Computed values

PW6B95-D3(BJ)//ωB97X-D3(BJ) run on gas-phase ligand exchange Ru(CH3)Cp(CO)2 + GeH4 → RuHCp(CO)2 + GeH3CH3 (remark: not checked against measurements; part of the path wasn't followed, so the barrier may be higher; a far lower saddle may exist) finished: ΔHTS (298 K, singlet, step 2 of 2, vs. separated reactants) = 179.8 kJ/mol
PBE0-D3(BJ)/SMD//B3LYP-D4 with no outer waters and a literature proton hydration energy run on [Ba(C4H5O6)(H2O)8]⁺(aq) ⇌ [Ba(C4H4O6)(H2O)6](aq) + 2 H2O + H⁺(aq), ligand, in any protonation state: L-tartrate (remark: the same calculation in ωB97M-V/SMD missed its lab check; the method's mean absolute error on like measurements is 4.1 log units) finished: acidity constant pK_a at 25 °C = 3.4